Calculated properties

1. NiPt8 (space group I4/mmm), (411)-oriented surface: DFT (r2SCAN) electron work function 5.42 eV
2. Gd2Os (space group P21/m), (20-1)-oriented surface: r²SCAN+rVV10 E_surf 1.26 J m-2
3. Sr7Cu16MnO24 (space group C2): r²SCAN+U formation energy -1.51 eV atom⁻¹
4. Ba2SbH (space group P4/nmm): r²SCAN+rVV10 K0 33 GPa
5. RuNbO4 (space group C2/m): DFT (r2SCAN) calculated energy gap 0.00 eV
6. BaLaCuS3 (space group Pnma): DFT (r2SCAN) rigidity modulus 35 GPa, Young's modulus (Y) 89 GPa
7. La7Tl3N2 (space group Cmmm): hybrid DFT (HSE06) calculated energy gap 0.00 eV
8. AlVMoO7 (space group Pnma): hybrid DFT (HSE06) calculated energy gap 3.86 eV
9. Y5Al3C4 (space group P4/mbm): r²SCAN+rVV10 K0 110 GPa
10. La2MoN3 (space group Immm), (001)-oriented surface: the study of adsorption in HSE06 (starting from r²SCAN's structures) chlorine adsorption energy calculated with the HSE06 hybrid functional -2.20 eV
11. GdPdIn (space group P-62m): DFT (r2SCAN) largest atomic magnetic moment 7.14 μB, volume magnetization μ0M 1.31 T, magnitude of the spin polarization at the Fermi level 11 %, energy advantage of parallel spin alignment over the best alternative arrangement 7 meV per magnetic atom
12. Sr2Sc2(B2O5)(BO3)2 (space group P-1): DFT (r2SCAN) magnetic moment 0.00 μ_B/atom
13. ZnMnSi2O6 (space group C2/c): r²SCANh largest atomic magnetic moment 4.22 μB, volume magnetization μ0M 0.00 T, energy advantage of parallel spin alignment over the best alternative arrangement -1 meV per magnetic atom
14. Ti4Ga2AlGe5 (space group I-4m2): DFT (r2SCAN) formation energy -0.45 eV atom⁻¹
15. LiBi3Si2O9 (space group P21/c): DFT (r2SCAN) D_calc 6.30 g/cm³, energy relative to competing phases 71 meV atom⁻¹, cohesion energy 4.96 eV atom⁻¹
16. AgAlSi3O8 (space group P-1), (100)-oriented surface: DFT (r2SCAN) E_surf 1.02 J m-2
17. Nb5Se4 (space group I4/m), (110)-oriented surface: RPBE energy of oxygen adsorption with the revised Perdew–Burke–Ernzerhof (RPBE) functional -0.603 eV
18. La4Ir2I (space group R-3m): r²SCAN+D4 D_calc 7.67 g/cm³, energy relative to competing phases 21 meV atom⁻¹, density of states at the Fermi energy 0.58 per eV per atom
19. perovskite Sc3AlN: r²SCAN+rVV10 D_calc 3.44 g/cm³, energy relative to competing phases -80 meV atom⁻¹, cohesion energy 5.46 eV atom⁻¹, density of states at the Fermi energy 0.48 per eV per atom
20. TlPaO3 (space group Pm-3m), (100)-oriented surface: the study of adsorption in HSE06+D4 (starting from r²SCAN's structures) adsorption energy E_ads of CO calculated using HSE06 with the D4 dispersion correction -0.50 eV
21. KLiMgTe2 (space group I-4m2): hybrid DFT (HSE06) calculated direct gap Eg^dir 3.17 eV, calculated band-gap energy (incl. SOC) 2.86 eV
22. antipovite (Cu5O2(PO4)2): r²SCAN+U+rVV10 D_calc 4.89 g/cm³, energy relative to competing phases 13 meV atom⁻¹
23. MgAs2 (space group I4122), (110) surface: r²SCAN+rVV10 electron affinity (semilocal DFT) 3.48 eV, VBM depth below vacuum (semi-local functional) 4.62 eV
24. Y2GaTe (space group P63/mmc): r²SCAN+rVV10 D_calc 5.58 g/cm³, energy relative to competing phases 184 meV atom⁻¹, cohesion energy 4.58 eV atom⁻¹, density of states at the Fermi energy 0.49 per eV per atom